| crystal | space group | theory | result |
|---|---|---|---|
| CsS8W4 | P-6m2 | r²SCAN+rVV10 | spin polarization of the current (negative for minority spin) 0.0 %; r.m.s. velocity on the Fermi surface 3.43 10⁵ m/s; minimum directional plasma frequency 0.46 eV; ρλ figure of merit 52.3 10⁻¹⁶ Ω m²; ρλ along the best axis 35.7 10⁻¹⁶ Ω m²; ρ × λ (worst-case axis) 750.8 10⁻¹⁶ Ω m² |
| Cu4NaP2 | R-3m | r²SCAN+rVV10 | spin polarization of the current (negative for minority spin) 0.0 %; r.m.s. velocity on the Fermi surface 6.96 10⁵ m/s; minimum directional plasma frequency 0.33 eV; ρλ figure of merit 19.4 10⁻¹⁶ Ω m²; ρλ along the best axis 13.0 10⁻¹⁶ Ω m²; highest Drude plasma frequency along any direction 5.28 eV |
| RuSb2Zr5 | I4/mcm | r²SCAN+rVV10 | spin polarization of the current (negative for minority spin) 0.0 %; r.m.s. velocity on the Fermi surface 2.31 10⁵ m/s; minimum directional plasma frequency 2.30 eV; ρλ figure of merit 20.8 10⁻¹⁶ Ω m²; ρλ along the best axis 16.3 10⁻¹⁶ Ω m²; ρ × λ (worst-case axis) 24.1 10⁻¹⁶ Ω m² |
| FeMn2Ni | P4/mmm | DFT (r2SCAN) | spin polarization of the current (negative for minority spin) -41 %; minimum directional plasma frequency 3.22 eV; highest Drude plasma frequency along any direction 3.72 eV; ρλ figure of merit 15.6 10⁻¹⁶ Ω m²; ρλ along the best axis 14.5 10⁻¹⁶ Ω m²; ρ × λ (worst-case axis) 18.1 10⁻¹⁶ Ω m² |
| Hf2PdSe6 | C2/m | r²SCAN+rVV10 | spin polarization of the current (negative for minority spin) 0.0 %; r.m.s. velocity on the Fermi surface 3.32 10⁵ m/s; minimum directional plasma frequency 0.47 eV; ρλ figure of merit 35.1 10⁻¹⁶ Ω m²; ρλ along the best axis 17.5 10⁻¹⁶ Ω m²; ρ × λ (worst-case axis) 435.6 10⁻¹⁶ Ω m² |
| CsCl-type PdSc | - | DFT (r2SCAN) | spin polarization of the current (negative for minority spin) 0.0 %; minimum directional plasma frequency 6.82 eV; highest Drude plasma frequency along any direction 6.82 eV; ρλ figure of merit 7.8 10⁻¹⁶ Ω m²; ρλ along the best axis 7.8 10⁻¹⁶ Ω m²; ρ × λ (worst-case axis) 7.8 10⁻¹⁶ Ω m² |
| TaNbSe4S2 | Pm | r²SCAN+rVV10 | spin polarization of the current (negative for minority spin) 0.0 %; r.m.s. velocity on the Fermi surface 7.84 10⁵ m/s; minimum directional plasma frequency 1.58 eV; ρλ figure of merit 19.6 10⁻¹⁶ Ω m²; ρλ along the best axis 10.7 10⁻¹⁶ Ω m²; ρ × λ (worst-case axis) 91.2 10⁻¹⁶ Ω m² |
| SeTaTe | P3m1 | r²SCAN+rVV10 | spin polarization of the current (negative for minority spin) 0.0 %; r.m.s. velocity on the Fermi surface 4.95 10⁵ m/s; minimum directional plasma frequency 2.27 eV; ρλ figure of merit 15.2 10⁻¹⁶ Ω m²; ρλ along the best axis 11.6 10⁻¹⁶ Ω m²; ρ × λ (worst-case axis) 38.5 10⁻¹⁶ Ω m² |
| Cl2PZr2 | R-3m | a sum over the Fermi surface (r²SCAN on LDA's structure, without spin-orbit coupling) | spin polarization of the current (negative for minority spin) 0.0 % |
| LaRu | Pnma | DFT (r2SCAN) | spin polarization of the current (negative for minority spin) 0.0 %; minimum directional plasma frequency 1.35 eV; highest Drude plasma frequency along any direction 1.81 eV; ρλ figure of merit 46.2 10⁻¹⁶ Ω m²; ρλ along the best axis 36.5 10⁻¹⁶ Ω m²; ρ × λ (worst-case axis) 62.3 10⁻¹⁶ Ω m² |
| Chevrel-phase Mo6PbS8 | - | DFT (r2SCAN) | spin polarization of the current (negative for minority spin) -20 %; minimum directional plasma frequency 1.11 eV; highest Drude plasma frequency along any direction 1.39 eV; ρλ figure of merit 53.3 10⁻¹⁶ Ω m²; ρλ along the best axis 43.8 10⁻¹⁶ Ω m²; ρ × λ (worst-case axis) 59.7 10⁻¹⁶ Ω m² |
| SrNiSn4 | Cmcm | DFT (r2SCAN) | spin polarization of the current (negative for minority spin) 0.0 %; minimum directional plasma frequency 4.47 eV; highest Drude plasma frequency along any direction 4.88 eV; ρλ figure of merit 15.4 10⁻¹⁶ Ω m²; ρλ along the best axis 14.3 10⁻¹⁶ Ω m²; ρ × λ (worst-case axis) 16.3 10⁻¹⁶ Ω m² |